First-principles data

formula; space group; method; remark; enthalpy of formation [eV/atom]; measured
MgSeO4; I-4; SevenNet-0 (machine-learned potential); -; -1.41; MgSeO4 (phase not stated): formation enthalpy -968.51 kJ/mol (298 K)
Pb2AlTaO6; Fm-3m; SevenNet-0+D3(BJ) (machine-learned potential); -; -2.31; -
Rb2YBiTe4; P2/m; AM05; -; -0.98; -
BaCaCd2Ag2; P-3m1; WC; doubtful: it includes the strain energy of another functional's geometry; -0.31; -
V2CSe2; R-3m; HSE06+D3(BJ); -; -0.76; -
Mg3HgS3Te; Pmm2; DFT (r2SCAN); -; -1.18; -
LiGaO2; R-3m; DFT (PBEsol); -; -1.88; -
TiPb2S3Se3; P3m1; vdW-DF3-opt1; -; -0.44; -
SrAg2Al3; P6/mmm; BEEF-vdW; -; -0.24; -
Al6P3SbAs2; Cm; DFT (PBEsol); -; -0.42; -
MgBi2F8; C2/m; DFT (PBEsol); -; -2.72; -
CsYCdCl6; P312; DFT (r2SCAN); -; -2.18; -
Sr2GaAl7; P-4m2; mBEEF; -; -0.31; -
Zn2Sn2Bi3As; C2; SG4; -; 0.09; -
TiVCo2Sb2; P-4m2; TM; -; -0.45; -
RbCN; Pmmn; DFT-LDA; -; -0.24; RbCN (Fm-3m): formation enthalpy -117 kJ/mol (298.15 K)